DFT results

HISS run on MoWOF8 [Cm] finished: net spin moment = 0.2 Bohr magnetons per atom
HISS run on BaMnSn [#129] finished: net spin moment = 0.0 Bohr magnetons per atom
WC run on nickel diantimonide [#225], with the lattice vectors of PtSb2 finished: net spin moment = 0.0 Bohr magnetons per atom
PBEsol run on Fe3AlGe2 [#65] finished: net spin moment = 0.7 Bohr magnetons per atom
PBEsol+U run on Zr3MnO [Pm-3m] finished: net spin moment = 0.7 Bohr magnetons per atom
HSEsol run on MnNi2SnN [#123] finished: net spin moment = 0.5 Bohr magnetons per atom
r²SCAN run on CoZn3Te4 [#111] finished: net spin moment = 0.0 Bohr magnetons per atom
LDA+U run on Sr2MnSnO6 [I4/m], -1.2% biaxial strain in the (001) plane finished: net spin moment = 0.3 Bohr magnetons per atom
r²SCAN run on VAu3 [#166] finished: net spin moment = 0.9 Bohr magnetons per atom
r²SCAN run on Ti3TaO7 [C2221] finished: net spin moment = 0.2 Bohr magnetons per atom
r²SCAN+rVV10 run on MnPtCoNi5 [#123] finished: net spin moment = 1.2 Bohr magnetons per atom
PBEsol run on AlCo3Pt2 [#10], with the lattice vectors of FeCo3Pt2 finished: net spin moment = 0.7 Bohr magnetons per atom